Computed values

Compound, Symmetry, Case, Functional, Mean outward shift of the defect site's first shell of neighbours [Å], Largest shift of a host atom [Å]
BaSrNb₂O₆, No. 123, "neutral V_Nb defect, 30-atom supercell", DFT (PBE), 0.211, 0.443
Sn₃Si₂, No. 166, "neutral V_Sn defect (site 3 of 3), 30-atom supercell", DFT (PBEsol), -0.566, 0.635
VNbO₄, No. 113, "neutral Vac_Nb defect, 24-atom supercell", DFT (PBEsol), 0.134, 0.327
SnSi2Ge3, Cm, "neutral Ge vacancy (site 4 of 4), 36-atom cell", DFT (PBE), -0.036, 0.132